Simulation summary

According to LDA, neutral V_C in Ni6In2C [Fm-3m, #225] (36-atom supercell) has a density of states within about 0.4 eV of the Fermi level of 0.514 states/eV per atom. At the HSE06 level, Mn_Ru in Mg2RuH4 [Cmcm, #63] (site fraction 1/8) shows a calculated widest gap near the Fermi level of 1.637 eV, a calculated gap between filled and empty levels of 1.637 eV, a net spin moment of the cell of 1 μB and a largest spin moment on one atom of 0.928 μB. At the HSE06 level, Os_Fe in FeSi2 [P4/mmm, #123] (site fraction 1/8) shows a substitution energy of -0.50 eV. At the PBEsol level, Zn_In in CdIn2Se4 [I4_1/amd, #141] (site fraction 1/8) shows a density of states within about 0.4 eV of the Fermi level of 0.461 states/eV per atom. According to HSE06, the (110) facet of Rh4CoGa5 [P4/mmm, #123] (8.4 Å slab) (remark: doubtful) has a work function of 4.66 eV. According to PBEsol, the (100) facet of RhAgTe4 [P2/m, #10] (20.5 Å slab) has a density of states within about 0.2 eV of the Fermi level of 0.370 states/eV per atom. At the PBEsol level, the (10-10) surface of Rb2MnHgCl6 [R-3] (8.4 Å film) (remark: not the ground state) shows a surface energy of 0.11 J/m2. At the PBEsol level, pyrite-type PtP2 [Pa-3, #205] shows a calculated widest gap near the Fermi level of 1.186 eV and a calculated gap between filled and empty levels of 1.186 eV. At the BEEF-vdW level, the (110) surface of MnFe2F8 [I-42m] (10.0 Å film) (remark: not the ground state; doubtful: the result may owe much to the strain of another method's geometry) shows a magnetic moment of 1.34 μB/atom. According to r²SCAN+SOC, neutral V_Ta (9-fold site) in Ta3Cu2 [I4/mmm, #139] (25-atom simulation cell, Cu-rich chemical potentials) (remark: doubtful: it includes the strain energy of another functional's geometry) has a formation energy of 2.87 eV. According to HSE06, the (110) surface of Cs2Zn2STe2 [C2/m] (8.2 Å film) has a calculated band gap of 3.00 eV. According to PET-OMat-S (machine-learned potential), neutral V_Fe (site 2 of 2) in LaFe2Si [R3m, #160] (32-atom supercell, referenced to the pure elements) has a formation energy of 1.63 eV.